With HSE06, we obtain for one excess H₂O, molecular or hydrolysed into two hydroxyls, in a-InZnO (In:Zn = 5:1) (at a site beside a void where it rests at charge 0 as two hydroxyls, with O bonded to Zn at 2.00 Å, In at 2.27 Å, In at 2.28 Å, and O bonded to Zn at 2.10 Å, In at 2.20 Å, In at 2.22 Å) (remark: a learned potential made the glass; not checked against measurements, and a related check on crystals missed; one site in one model; includes a lasting rearrangement of the glass) an energy change on splitting the molecule into two hydroxyl groups of -0.75 eV.